Within PBEsol, As_{Ge} in GeSi5 (space group C2/m) (1 in 6) is found to have a ΔE_sub of 0.33 eV.